DFT (r2SCAN) run on tetragonal Sr2ZnGa3Al4 in P-4m2 finished: plasma frequency = 4.02 eV, Fermi-surface rms average of v_F = 7.66 ×10⁵ m/s, resistivity–mean free path product (ρλ) = 25.7 ×10⁻¹⁶ Ω m², minimum unscreened plasma frequency = 1.67 eV, highest plasma frequency ω_p in any direction = 4.77 eV, product of resistivity and electron mean free path along the most favourable axis = 18.7 ×10⁻¹⁶ Ω m²
r²SCAN+rVV10 shifted to the HSE06 gap run on monoclinic C5H5NCl2 in P2_1/m finished: direct optical absorption onset E_onset at 1 μm⁻¹ = 4.00 eV, calculated absorption onset relative to the band gap = 0.00 eV, direct optical absorption onset E_onset at 10 μm⁻¹ = 4.20 eV, absorption coefficient at 589 nm from direct transitions = 0.00 per μm, maximum theoretical PV efficiency for a 0.5-micrometer-thick absorber (direct absorption only) = 0.0 %